Simulation summary

r2SCAN run on RuSn (P213) finished: LTC in the direction of easiest heat flow at room temperature from the phonon Boltzmann equation at the r2SCAN level = 5.04 W/(m K)
r2SCAN run on ThGeO4 (I4_1/amd) finished: LTC in the direction of easiest heat flow at room temperature from the phonon Boltzmann equation at the r2SCAN level = 12.26 W/(m K), r2SCAN gain in phonon thermal conductivity at room temperature with all elements monoisotopic = 0.33 %
r2SCAN run on BeGaAlTe4 (I-4) finished: LTC in the direction of easiest heat flow at room temperature from the phonon Boltzmann equation at the r2SCAN level = 8.74 W/(m K)
r2SCAN run on stannite Cu2ZnSiTe4 (I-42m) finished: LTC in the direction of easiest heat flow at room temperature from the phonon Boltzmann equation at the r2SCAN level = 9.28 W/(m K), fraction of bulk lattice thermal conductivity retained at a grain size of 50 nm at room temperature (r2SCAN) = 35.2 %
r2SCAN+rVV10 run on BiTeCl (P63mc) finished: LTC in the direction of easiest heat flow at room temperature from the phonon Boltzmann equation at the r2SCAN level = 3.33 W/(m K)
r2SCAN run on ScAlCO (R-3m), temperature: 300 finished: LTC in the direction of easiest heat flow at room temperature from the phonon Boltzmann equation at the r2SCAN level = 17.38 W/(m K), κL (avg., isotopically pure, 300 K, r2SCAN-BTE) = 17.20 W/(m K), four-phonon scattering rate of heat-carrying phonons normalized to their total rate at room temperature (Boltzmann equation, r2SCAN functional) = 5.1 %, MFP below which phonons contribute 50% of κ_lat at room temperature (r²SCAN, BTE) = 66.1 nm, phononic thermal conductivity κph parallel to the crystallographic a axis at room temperature from the BTE at the r2SCAN level = 17.38 W/(m K), lattice thermal conductivity along the b axis at room temperature (BTE, r2SCAN) = 17.38 W/(m K)
r2SCAN run on wurtz-stannite Li2CdGeO4 finished: LTC in the direction of easiest heat flow at room temperature from the phonon Boltzmann equation at the r2SCAN level = 10.33 W/(m K)
r2SCAN run on kesterite-type Ag2ZnGeS4 finished: LTC in the direction of easiest heat flow at room temperature from the phonon Boltzmann equation at the r2SCAN level = 0.81 W/(m K)
r2SCAN run on ZrGe2O6 (P-31m) finished: LTC in the direction of easiest heat flow at room temperature from the phonon Boltzmann equation at the r2SCAN level = 17.75 W/(m K)
r2SCAN run on wollastonite-type CaGeO3 finished: LTC in the direction of easiest heat flow at room temperature from the phonon Boltzmann equation at the r2SCAN level = 3.05 W/(m K)
r2SCAN run on Y2ZrO5 (Cmcm), temperature: 300 finished: LTC in the direction of easiest heat flow at room temperature from the phonon Boltzmann equation at the r2SCAN level = 13.51 W/(m K), κL (avg., isotopically pure, 300 K, r2SCAN-BTE) = 11.33 W/(m K), four-phonon scattering rate of heat-carrying phonons normalized to their total rate at room temperature (Boltzmann equation, r2SCAN functional) = 6.1 %, MFP below which phonons contribute 50% of κ_lat at room temperature (r²SCAN, BTE) = 56.8 nm, phononic thermal conductivity κph parallel to the crystallographic a axis at room temperature from the BTE at the r2SCAN level = 11.75 W/(m K), lattice thermal conductivity along the b axis at room temperature (BTE, r2SCAN) = 8.60 W/(m K)
r2SCAN run on 9R perovskite BaSiO3 finished: LTC in the direction of easiest heat flow at room temperature from the phonon Boltzmann equation at the r2SCAN level = 5.80 W/(m K)
r2SCAN run on Cs2SnGe3O9 (P6_3/m) finished: LTC in the direction of easiest heat flow at room temperature from the phonon Boltzmann equation at the r2SCAN level = 2.36 W/(m K)
r2SCAN+rVV10 run on ScInS3 (R3m), temperature: 300 finished: LTC in the direction of easiest heat flow at room temperature from the phonon Boltzmann equation at the r2SCAN level = 13.86 W/(m K), κL (avg., isotopically pure, 300 K, r2SCAN-BTE) = 10.00 W/(m K), four-phonon scattering rate of heat-carrying phonons normalized to their total rate at room temperature (Boltzmann equation, r2SCAN functional) = 9.0 %, MFP below which phonons contribute 50% of κ_lat at room temperature (r²SCAN, BTE) = 45.9 nm, phononic thermal conductivity κph parallel to the crystallographic a axis at room temperature from the BTE at the r2SCAN level = 13.86 W/(m K), lattice thermal conductivity along the b axis at room temperature (BTE, r2SCAN) = 13.86 W/(m K)
r2SCAN run on Hf3PtN (Pnma), temperature: 300 (remark: without scattering by electrons; metallic, and in good metals electrons carry most of the heat; the lattice part leaves out scattering by electrons, so may be too high) finished: LTC in the direction of easiest heat flow at room temperature from the phonon Boltzmann equation at the r2SCAN level = 4.41 W/(m K), κL (avg., isotopically pure, 300 K, r2SCAN-BTE) = 3.68 W/(m K), phononic thermal conductivity κph parallel to the crystallographic a axis at room temperature from the BTE at the r2SCAN level = 4.41 W/(m K), lattice thermal conductivity along the b axis at room temperature (BTE, r2SCAN) = 3.53 W/(m K), κL along c at room temperature (r2SCAN-BTE) = 3.04 W/(m K)
r2SCAN run on Cd2SiS4 (I-42m) finished: LTC in the direction of easiest heat flow at room temperature from the phonon Boltzmann equation at the r2SCAN level = 5.42 W/(m K), κL (avg., isotopically pure, 300 K, r2SCAN-BTE) = 4.35 W/(m K), four-phonon scattering rate of heat-carrying phonons normalized to their total rate at room temperature (Boltzmann equation, r2SCAN functional) = 18.8 %, MFP below which phonons contribute 50% of κ_lat at room temperature (r²SCAN, BTE) = 147.0 nm, phononic thermal conductivity κph parallel to the crystallographic a axis at room temperature from the BTE at the r2SCAN level = 3.74 W/(m K), lattice thermal conductivity along the b axis at room temperature (BTE, r2SCAN) = 3.74 W/(m K)
r2SCAN run on CdZn3S4 (P-43m) finished: LTC in the direction of easiest heat flow at room temperature from the phonon Boltzmann equation at the r2SCAN level = 14.98 W/(m K), r2SCAN gain in phonon thermal conductivity at room temperature with all elements monoisotopic = 5.1 %
r2SCAN run on KGaSb4 (Pnma) finished: LTC in the direction of easiest heat flow at room temperature from the phonon Boltzmann equation at the r2SCAN level = 2.97 W/(m K)
r2SCAN run on CaBi2Ta2O9 (Cmc2_1) finished: LTC in the direction of easiest heat flow at room temperature from the phonon Boltzmann equation at the r2SCAN level = 1.84 W/(m K)
r2SCAN+rVV10 run on MgZnS2 (Pna2_1), temperature: 300 finished: LTC in the direction of easiest heat flow at room temperature from the phonon Boltzmann equation at the r2SCAN level = 13.45 W/(m K), κL (avg., isotopically pure, 300 K, r2SCAN-BTE) = 13.10 W/(m K), four-phonon scattering rate of heat-carrying phonons normalized to their total rate at room temperature (Boltzmann equation, r2SCAN functional) = 9.3 %, MFP below which phonons contribute 50% of κ_lat at room temperature (r²SCAN, BTE) = 180.1 nm, phononic thermal conductivity κph parallel to the crystallographic a axis at room temperature from the BTE at the r2SCAN level = 12.09 W/(m K), lattice thermal conductivity along the b axis at room temperature (BTE, r2SCAN) = 12.56 W/(m K)
r2SCAN run on Ca3SnSe4 (R-3m), temperature: 300 finished: LTC in the direction of easiest heat flow at room temperature from the phonon Boltzmann equation at the r2SCAN level = 1.71 W/(m K), κL (avg., isotopically pure, 300 K, r2SCAN-BTE) = 1.61 W/(m K), four-phonon scattering rate of heat-carrying phonons normalized to their total rate at room temperature (Boltzmann equation, r2SCAN functional) = 20.5 %, MFP below which phonons contribute 50% of κ_lat at room temperature (r²SCAN, BTE) = 4.8 nm, phononic thermal conductivity κph parallel to the crystallographic a axis at room temperature from the BTE at the r2SCAN level = 1.71 W/(m K), lattice thermal conductivity along the b axis at room temperature (BTE, r2SCAN) = 1.71 W/(m K)
r2SCAN run on MgZnO2 (Pmc2_1) finished: LTC in the direction of easiest heat flow at room temperature from the phonon Boltzmann equation at the r2SCAN level = 38.48 W/(m K)
r2SCAN run on Li2GeO3 (Cmc2_1) finished: LTC in the direction of easiest heat flow at room temperature from the phonon Boltzmann equation at the r2SCAN level = 17.20 W/(m K)
r2SCAN run on Mg4ZnO5 (I4/m), temperature: 300 finished: LTC in the direction of easiest heat flow at room temperature from the phonon Boltzmann equation at the r2SCAN level = 18.69 W/(m K), κL (avg., isotopically pure, 300 K, r2SCAN-BTE) = 19.30 W/(m K), four-phonon scattering rate of heat-carrying phonons normalized to their total rate at room temperature (Boltzmann equation, r2SCAN functional) = 7.0 %, MFP below which phonons contribute 50% of κ_lat at room temperature (r²SCAN, BTE) = 109.7 nm, phononic thermal conductivity κph parallel to the crystallographic a axis at room temperature from the BTE at the r2SCAN level = 18.69 W/(m K), lattice thermal conductivity along the b axis at room temperature (BTE, r2SCAN) = 18.69 W/(m K)